Computed values

compound & symmetry & case & method & remark & log₁₀ c$_v$ for 50% H trapping at 100 °C (c$_v$ in vacancies per host atom) & log₁₀ c$_v$ for 50% H trapping at 400 °C (c$_v$ in vacancies per host atom) & log₁₀ c$_v$ for 50% H trapping at 800 °C (c$_v$ in vacancies per host atom) \\
\hline
RuAl & Pm$\bar{3}$m, #221 & H at a vacancy trap on the Ru sublattice & r²SCAN+rVV10 on rescaled r²SCAN geometries & not checked against measurements & -8.4 & -4.8 & -3.2 \\